DFT results

amorphous Ga2O3, O atom (bonded to 3 Ga; 3.15 Å from the defect) at interstitial H (charge -1; as a hydroxyl; nearest metals Ga at 2.4 Å, Ga at 2.4 Å, Ga at 2.9 Å, Ga at 3.3 Å and Ga at 3.4 Å)
functional: HSE06 on r2SCAN geometries
remark: such values missed their lab check; a learned potential made the glass; metals trap two of the electrons; includes a lasting rearrangement of the glass
quadrupole coupling C_Q of ¹⁷O: 5.92 MHz

non-crystalline Ga-Zn oxide of metal composition Ga:Zn = 1:2, O atom (bonded to 2 Ga and 1 Zn at 1.86 to 1.96 Å) (the lower in coupling of 2 such), defect-free, quenched sample 5
functional: r2SCAN with semicore states
remark: such values missed their lab check; a learned potential made the glass
quadrupole coupling C_Q of ¹⁷O: 4.86 MHz

non-crystalline Ga-Zn oxide of metal composition Ga:Zn = 1:5, O atom (bonded to 1 Ga and 2 Zn; 2.75 Å from the defect) at an O vacancy holding one H (charge -1; as H on metal; the missing O was bonded to 4 Zn; nearest metals Zn at 1.6 Å, Zn at 1.7 Å, Zn at 1.7 Å, Zn at 2.2 Å and Zn at 3.5 Å)
functional: HSE06 on r2SCAN geometries
remark: such values missed their lab check; a learned potential made the glass; metals trap two of the electrons, and in HSE06 such forms are almost never as stable as charge +1; the sign means little, as η is near 1
quadrupole coupling C_Q of ¹⁷O: -5.06 MHz

amorphous mixed oxide of indium, gallium and zinc in the atomic proportions 10:1:1, O atom (bonded to 4 In; 3.55 Å from the defect) at an O vacancy (charge 0; the missing O was bonded to 3 In; nearest metals In at 2.1 Å, In at 2.2 Å, In at 2.8 Å, In at 3.6 Å and In at 3.6 Å)
functional: LAK on r2SCAN geometries
remark: such values missed their lab check; a learned potential made the glass; it may ionize in a larger cell; includes a lasting rearrangement of the glass; the sign means little, as η is near 1
quadrupole coupling C_Q of ¹⁷O: 0.81 MHz

non-crystalline In-Ga oxide of metal composition In:Ga = 1:5, O atom (bonded to 3 In and 1 Ga; 3.55 Å from the defect) at interstitial H (charge +1; as a hydroxyl; nearest metals Ga at 2.3 Å, Ga at 2.5 Å, Ga at 2.7 Å, In at 2.9 Å and In at 3.1 Å)
functional: HSE06 on r2SCAN geometries
remark: such values missed their lab check; a learned potential made the glass
quadrupole coupling C_Q of ¹⁷O: 2.60 MHz

amorphous mixed oxide of indium, gallium and zinc in the atomic proportions 2:3:1, O atom (neighbours Ga at 1.79 Å (which has 4 O), In at 2.01 Å (5 O), Zn at 2.03 Å (5 O); 2.15 Å from the defect) at an O vacancy holding one H (charge +1; as H on metal; the missing O was bonded to 2 In and 2 Ga; nearest metals In at 2.1 Å, Ga at 2.2 Å, Ga at 2.4 Å, In at 2.5 Å and Zn at 2.9 Å)
functional: LAK on r2SCAN geometries
remark: such values missed their lab check; a learned potential made the glass
quadrupole coupling C_Q of ¹⁷O: -4.09 MHz
field-gradient asymmetry η: 0.80

non-crystalline Ga-Zn oxide of metal composition Ga:Zn = 5:1, O atom (bonded to 3 Ga; 3.32 Å from the defect) at an O vacancy (charge 0; the missing O was bonded to 3 Ga; nearest metals Ga at 1.5 Å, Ga at 1.7 Å, Ga at 2.4 Å, Ga at 3.1 Å and Ga at 3.4 Å)
functional: HSE06 on r2SCAN geometries
remark: such values missed their lab check; a learned potential made the glass
quadrupole coupling C_Q of ¹⁷O: 6.94 MHz

amorphous In-Ga-Zn oxide (In:Ga:Zn = 2:1:2), O atom (bonded to 2 Ga and 1 Zn; 3.82 Å from the defect) at interstitial H (charge +1; as a hydroxyl; nearest metals Zn at 2.5 Å, In at 2.7 Å, Zn at 2.7 Å, In at 2.8 Å and In at 3.5 Å)
functional: LAK on r2SCAN geometries
remark: such values missed their lab check; a learned potential made the glass; includes a lasting rearrangement of the glass
quadrupole coupling C_Q of ¹⁷O: 4.37 MHz

non-crystalline Ga-Zn oxide of metal composition Ga:Zn = 2:1, O atom (bonded to 1 Ga and 2 Zn; 3.71 Å from the defect) at interstitial H (charge -1; as a hydroxyl; nearest metals Ga at 2.4 Å, Zn at 2.7 Å, Ga at 2.8 Å, Ga at 3.0 Å and Ga at 3.0 Å)
functional: HSE06 on r2SCAN geometries
remark: such values missed their lab check; a learned potential made the glass; metals trap two of the electrons
quadrupole coupling C_Q of ¹⁷O: 3.99 MHz

non-crystalline InGaZnO4 formed by cooling at 3 kelvin per picosecond, O atom (bonded to 2 Ga and 1 Zn; 3.09 Å from the defect) at an O vacancy with one H 2.2 Å away (charge -1; as H on metal; the missing O was bonded to 2 Ga and 1 Zn; the metals nearest to the vacant site are Ga at 1.6 Å, Ga at 1.6 Å, Zn at 2.1 Å, Ga at 3.2 Å and Zn at 3.4 Å)
functional: LAK on r2SCAN geometries
remark: such values missed their lab check; a learned potential made the glass; metals trap two of the electrons, and in HSE06 such forms are almost never as stable as charge +1
quadrupole coupling C_Q of ¹⁷O: 4.69 MHz

amorphous mixed oxide of indium, gallium and zinc in the atomic proportions 5:1:6, O atom (bonded to 3 In and 1 Zn at 2.05 to 2.37 Å), defect-free, quenched sample 5
functional: r2SCAN with semicore states
remark: such values missed their lab check; a learned potential made the glass
quadrupole coupling C_Q of ¹⁷O: 2.18 MHz

non-crystalline In-Zn oxide of metal composition In:Zn = 5:1, O atom (bonded to 4 In at 2.12 to 2.30 Å), defect-free, quenched sample 7
functional: r2SCAN with semicore states
remark: such values missed their lab check; a learned potential made the glass
quadrupole coupling C_Q of ¹⁷O: -2.26 MHz

amorphous mixed oxide of indium, gallium and zinc in the atomic proportions 1:3:2, O atom (bonded to 1 In, 1 Ga and 2 Zn; 3.33 Å from the defect) at an O vacancy (charge 0; the missing O was bonded to 2 Ga and 1 Zn; nearest metals Ga at 1.5 Å, Ga at 1.5 Å, Zn at 2.0 Å, Ga at 2.9 Å and Zn at 3.5 Å)
functional: LAK on r2SCAN geometries
remark: such values missed their lab check; a learned potential made the glass
quadrupole coupling C_Q of ¹⁷O: 3.11 MHz

non-crystalline In-Ga oxide of metal composition In:Ga = 1:1, O atom (bonded to 3 In and 1 Ga; 3.42 Å from the defect) at interstitial H (charge -1; as a hydroxyl; nearest metals Ga at 2.3 Å, Ga at 2.6 Å, In at 2.6 Å, In at 2.9 Å and Ga at 3.1 Å)
functional: HSE06 on r2SCAN geometries
remark: such values missed their lab check; a learned potential made the glass; metals trap two of the electrons, and in HSE06 such forms are almost never as stable as charge +1; includes a lasting rearrangement of the glass
quadrupole coupling C_Q of ¹⁷O: 1.77 MHz

amorphous mixed oxide of indium, gallium and zinc in the atomic proportions 1:4:1, O atom (bonded to 1 In and 2 Ga; 2.99 Å from the defect) at an O vacancy (charge 0; the missing O was bonded to 1 Ga and 2 Zn; nearest metals Zn at 1.5 Å, Ga at 1.7 Å, Zn at 1.9 Å, Ga at 3.2 Å and In at 3.6 Å)
functional: LAK on r2SCAN geometries
remark: such values missed their lab check; a learned potential made the glass; includes a lasting rearrangement of the glass; the sign means little, as η is near 1
quadrupole coupling C_Q of ¹⁷O: -4.73 MHz

amorphous mixed oxide of indium, gallium and zinc in the atomic proportions 1:3:6, O atom (bonded to 1 Ga and 3 Zn; 3.96 Å from the defect) at interstitial H (charge -1; as H on metal; nearest metals Zn at 1.6 Å, Zn at 1.8 Å, Zn at 2.6 Å, Ga at 2.9 Å and Ga at 3.4 Å)
functional: LAK on r2SCAN geometries
remark: such values missed their lab check; a learned potential made the glass; usually not the lowest form at this charge; includes a lasting rearrangement of the glass
quadrupole coupling C_Q of ¹⁷O: -2.66 MHz